crystal & case & theory & remark & result \\
\hline
interstitial H in amorphous In-Zn oxide (In:Zn = 1:1) & charge -1, with H bonded to In at 1.75 Å, In at 1.90 Å, and 2.31 Å from the nearest O & r²SCAN & a learned potential made the glass; this method's wavenumbers just missed their lab check & largest harmonic wavenumber of the hydrogen vibrations 1843 cm⁻¹; QTAIM charge of H -0.43 e \\
the reaction RuF5* + Si(CH3)3* → RuF4* + SiF(CH3)3* on Ru(0001) & - & harmonic transition-state theory on rev-vdW-DF2 & this method missed its lab check on barriers; further bonds break past the saddle & log10 of the reverse reaction rate per site in s⁻¹ at unit coverages and 300 °C 1.4 \\